Computed values

crystal  symmetry  case  method  remark  result
hexagonal Ru  P63/mmc  W_Ru + C_i defect complex, 96-site cell, d_pair = 4.54 Å, 1 host neighbor in common, CN(C–Ru) = 6  RPBE on rescaled r²SCAN geometries  not checked against measurements; may not be converged with the k-mesh  E_bind (> 0 attractive, < 0 repulsive) 0.003 eV
near-interfacial Ti atom occupying one Si site in a stack of SiO2 on the polar planes of 4H-SiC  -  within the 4H-SiC layer, 1.3 Å from its C-polar (000-1) face adjoining SiO2 at interface 2, site bonded to 4 C  HISS  one site in one model; includes a wider rearrangement of the stack; its depth differs with its charge  thermodynamic transition level ε(0/-2) relative to the 4H-SiC valence band maximum 3.08 eV
gaseous VCl3(OtBu)  -  name: (tert-butoxo)trichlorovanadium  ωB97M-V//ωB97X-D3(BJ)  not checked against measurements  adiabatic ionization energy 8.48 eV; vertical electron affinity EA_v 2.77 eV; adiabatic electron affinity 3.45 eV
pre-reactive complex for gas-phase ligand exchange between InH2F and BH3 to form InH3 and BH2F  -  multiplicity: singlet  ωB97X-D3(BJ)  -  length of the In–F bond that is cleaved in the reaction 1.95 angstrom; Mayer bond order for the indium–fluorine bond that undergoes cleavage in the reaction 0.84; length of the B–H bond that is cleaved in the reaction 1.29 angstrom; Mayer bond order for the boron–hydrogen bond that undergoes cleavage in the reaction 0.61; separation of the indium and hydrogen atoms between which the reaction forms a bond 1.96 angstrom; MBO(In–H) for the bond formed during the reaction 0.34
Me-amd_ads → CH3NC(CH3)NCH2_ads + H_ads on Co/Si-terminated CoSi2(110)  -  Me-amd: N,N'-dimethylacetamidinate  optB88-vdW//rev-vdW-DF2  the same calculation in rev-vdW-DF2 missed its lab check  activation energy from the adsorbed reactant 1.04 eV
a-HfO2 functionalized with OH at 6.7 groups/nm²  -  C atom (in C12H29N3Ta; bonded to 3 H and C; one of 7 alike) of the adsorbed product of the step O-H* + Ta(NtBu)(NEt2)3 → O-Ta(NtBu)(NEt2)2* + HNEt2, 0.84 nm⁻² coverage  r²SCAN ΔSCF on r²SCAN+rVV10 geometries  not checked against measurements; one small patch, and a learned potential made the glass; the product may have lower forms  core-level C 1s binding-energy shift (relative to C bonded to 3 H and C in gaseous Ta(NtBu)(NEt2)3, C-C 1.53 Å) -0.66 eV; initial-state part of the C 1s shift (relative to C bonded to 3 H and C in gaseous Ta(NtBu)(NEt2)3, C-C 1.53 Å) 0.08 eV; final-state (screening) part of the C 1s shift (relative to C bonded to 3 H and C in gaseous Ta(NtBu)(NEt2)3, C-C 1.53 Å) -0.74 eV
amorphous SiO2 with 4.1 F per nm²  -  etch step (*O)3SiF + CH3F(g) → (*O)2SiF2 + *OCH3 (CH3F breaking the Si-O back bond), at the Si that starts bonded to F at 1.56, O at 1.61, O at 1.62 and O at 1.64 Å, whose 1.61 Å bond breaks, 1.45 nm² cell  HSE06-D3(BJ)//r²SCAN+rVV10  one edge is a state of the slab's back; one patch of a glass that a learned potential made; one site of one small amorphous model; the surface is metastable, as it has a lower form  calculated gap between the highest occupied and lowest unoccupied levels of the thin slab before reaction, including surface states 7.63 eV; highest occupied level of the slab relative to the vacuum level before reaction -9.82 eV; vacuum-aligned LUMO level of the starting slab -2.19 eV
H/Si(100)-(2×1) at 1 ML coverage (one H on each dimerized Si)  -  band of the skeletal bend at N bonded to two C and Hf (mixed with the skeletal bend at Hf bonded to three N and Si; the 2nd highest in wavenumber of 3 such; one mode per cell) at the reacting site after the step Si-H* + Hf(NEt2)4 → Si-Hf(NEt2)3* + HNEt2, slab model with a cell area of 1.2 nm²  rev-vdW-DF2  the product may have lower forms  harm. freq. 468 1/cm